bare Ru(0001), reaction Ta(NMe2)5 → C10H29N5Ta* + H* (by C-H scission; Ta(NMe2)5 = pentakis(dimethylamido)tantalum) at a full inhibitor layer of (dimethylamino)trimethylsilane (bound by SiMe3(NMe2) → SiC5H14N* + ½ H2; 1.9 per nm²), less one molecule per cell,, 1.57 nm² cell, gas at 10 Pa
functional: transition-state theory on optB88-vdW//r2SCAN+rVV10
remark: not checked against measurements; assumes that the H is carried off; with estimated vibrations
log10 of the net rate per site in s⁻¹, ignoring competing reactions (150 °C): 3.5
log10 of the net rate per site in s⁻¹, ignoring competing reactions (250 °C): 3.0
log10 of the net rate per site in s⁻¹, ignoring competing reactions (350 °C): 1.6